Crystal & Case & Method & Remark & Result \\
\hline
Sn-substituted perovskite SrTiO₃ (5 Sn on Ti sites per 8 formula units) & monodomain at 0 K and constant strain, one unstressed quasi-random configuration, SG P1, pseudocubic lattice parameters a ≤ b ≤ c & r²SCAN+rVV10 with PBEsol's Born charges and ε∞ & not checked against measurements; seems to include a switch that may be irreversible; the cell is polar, so this may be a frozen ferroelectric's response; its symmetry isn't settled; omits the quantum motion that keeps real SrTiO3 non-polar & permittivity between fields of ±1 MV/cm (along b) 94.1; polarization induced by 1 MV/cm (along b, in the stiffer sense) 2.79 μC/cm²; energy density stored at 1 MV/cm (along b, in the stiffer sense) 1.35 J/cm³; polarization induced by 1 MV/cm (along b, in the softer sense) 13.70 μC/cm²; energy density stored at 1 MV/cm (along b, in the softer sense) 2.37 J/cm³ \\
rutile TiO₂ supercell (16 formula units) with 1 La and 1 Ta substituting for Ti atoms & most stable of the configurations considered, sp. gr. P1, a ≤ b (ideal rutile axes), single domain at 0 K, cell fixed at its stress-free shape and volume & r²SCAN+rVV10 with PBEsol's Born charges and ε∞ & this method missed its lab check; the rutile cell is partly reconstructed; the rutile cell can't hold a distortion that may lower it; the cell is polar, so this may be a frozen ferroelectric's response; undoped rutile TiO2 comes out much too soft & permittivity between fields of ±1 MV/cm (along c) 183; polarization induced by 1 MV/cm (along c, in the stiffer sense) 14.82 μC/cm²; energy density stored at 1 MV/cm (along c, in the stiffer sense) 7.14 J/cm³; polarization induced by 1 MV/cm (along c, in the softer sense) 17.47 μC/cm²; energy density stored at 1 MV/cm (along c, in the softer sense) 8.89 J/cm³ \\
Sr₂TiO₄ in the Ruddlesden-Popper structure & stress-free, space group I4/mmm, the ideal Ruddlesden-Popper cell's axes a ≤ b, single domain at 0 K and fixed strain & r²SCAN+rVV10 with PBEsol's Born charges and ε∞ & this method missed its lab check & permittivity between fields of ±1 MV/cm (along b) 67.4; polarization induced by 1 MV/cm (along b) 5.88 μC/cm²; energy density stored at 1 MV/cm (along b) 2.85 J/cm³ \\
Ba-substituted perovskite SrTiO₃ (1 Ba on Sr sites per 4 formula units) & (111) film clamped to the lattice of SrRuO3, space group Pm, pseudocubic axes a ≤ b ≤ c, single domain at 0 K and fixed strain & PBEsol & the same calculation in r2SCAN+rVV10 missed its lab check; functionals disagree on how polar it is; for one orientation of the dopants; seems to include a switch that may be irreversible; the cell is polar, so this may be a frozen ferroelectric's response; omits the quantum motion that keeps real SrTiO3 non-polar & permittivity between fields of ±1 MV/cm (normal to the film) 357; polarization induced by 1 MV/cm (normal to the film, in the stiffer sense) 7.46 μC/cm²; energy density stored at 1 MV/cm (normal to the film, in the stiffer sense) 3.39 J/cm³ \\
MgO/BeO superlattice (rock salt, (111) orientation) & 5/1 cation-plane sequence, zero-stress C2/m monodomain, pseudocubic convention a ≤ b ≤ c, fixed-strain response at 0 K & LDA & not checked against measurements; r2SCAN+rVV10 misses the rise in permittivity seen in real (Be,Mg)O films & permittivity between fields of ±1 MV/cm (normal to the layers) 8.73; polarization induced by 1 MV/cm (normal to the layers) 0.68 μC/cm²; energy density stored at 1 MV/cm (normal to the layers) 0.34 J/cm³ \\
rutile TiO₂ supercell (16 formula units) with 1 Al and 1 P substituting for Ti atoms & most stable of the configurations considered, sp. gr. P1, a ≤ b (ideal rutile axes), single domain at 0 K, cell fixed at its stress-free shape and volume & LDA & the same calculation in r2SCAN+rVV10 missed its lab check; the rutile cell can't hold a distortion that may lower it; the cell is polar, so this may be a frozen ferroelectric's response; undoped rutile TiO2 comes out much too soft & permittivity between fields of ±1 MV/cm (along c) 116; polarization induced by 1 MV/cm (along c, in the stiffer sense) 10.08 μC/cm²; energy density stored at 1 MV/cm (along c, in the stiffer sense) 4.71 J/cm³; polarization induced by 1 MV/cm (along c, in the softer sense) 10.34 μC/cm²; energy density stored at 1 MV/cm (along c, in the softer sense) 4.86 J/cm³ \\
Zr-substituted perovskite SrTiO₃ (1 Zr on Ti sites per 4 formula units) & film orientation: (110), biaxial strain: +2%, space group: P1, axes: pseudocubic with a ≤ b, single domain, temperature: 0 K, fixed strain & LDA & the same calculation in r2SCAN+rVV10 missed its lab check; for one orientation of the dopants; seems to include a switch that may be irreversible; the cell is polar, so this may be a frozen ferroelectric's response; omits the quantum motion that keeps real SrTiO3 non-polar & permittivity between fields of ±1 MV/cm (normal to the film) 183; polarization induced by 1 MV/cm (normal to the film, in the stiffer sense) 15.90 μC/cm²; energy density stored at 1 MV/cm (normal to the film, in the stiffer sense) 4.86 J/cm³ \\
perovskite CaTiO3 with 6 Sn for Ti in 8 formula units & one quasi-random cell, stress-free, space group P21, pseudocubic axes a ≤ b ≤ c, single domain at 0 K and fixed strain & LDA & not checked against measurements; r2SCAN+rVV10 overestimates undoped CaTiO3's permittivity & permittivity between fields of ±1 MV/cm (along a) 38.4; polarization induced by 1 MV/cm (along a, in the stiffer sense) 2.61 μC/cm²; energy density stored at 1 MV/cm (along a, in the stiffer sense) 1.27 J/cm³; polarization induced by 1 MV/cm (along a, in the softer sense) 4.01 μC/cm²; energy density stored at 1 MV/cm (along a, in the softer sense) 2.37 J/cm³ \\
anatase TiO2 & (101) film at +1% biaxial strain, space group C2/m, the ideal anatase cell's axes, single domain at 0 K and fixed strain & LDA & the same calculation in r2SCAN+rVV10 missed its lab check & permittivity between fields of ±1 MV/cm (normal to the film) 45.4; polarization induced by 1 MV/cm (normal to the film) 3.93 μC/cm²; energy density stored at 1 MV/cm (normal to the film) 1.96 J/cm³ \\
LaScO₃ with the perovskite structure & single-domain P21/m film, (001) orientation, biaxial strain of -1%, a ≤ b in pseudocubic notation, fixed cell at 0 K & r²SCAN+rVV10 with PBEsol's Born charges and ε∞ & not checked against measurements & permittivity between fields of ±1 MV/cm (normal to the film) 30.5; polarization induced by 1 MV/cm (normal to the film) 2.61 μC/cm²; energy density stored at 1 MV/cm (normal to the film) 1.30 J/cm³ \\
Sn-doped Sr₄Ti₃O₁₀ (Ruddlesden-Popper phase, 1 Ti replaced per 2 formula units) & stress-free, space group C2/m, the ideal Ruddlesden-Popper cell's axes a ≤ b, single domain at 0 K and fixed strain & PBEsol & the same calculation in r2SCAN+rVV10 missed its lab check & permittivity between fields of ±1 MV/cm (along b) 110; polarization induced by 1 MV/cm (along b) 9.67 μC/cm²; energy density stored at 1 MV/cm (along b) 4.21 J/cm³ \\
SrO/BaO superlattice (rock salt, (111) orientation) & 2/1 cation-plane sequence, zero-stress P3̄m1 monodomain, pseudocubic convention a ≤ b ≤ c, fixed-strain response at 0 K & LDA & not checked against measurements & permittivity between fields of ±1 MV/cm (normal to the layers) 26.5; polarization induced by 1 MV/cm (normal to the layers) 2.26 μC/cm²; energy density stored at 1 MV/cm (normal to the layers) 1.14 J/cm³ \\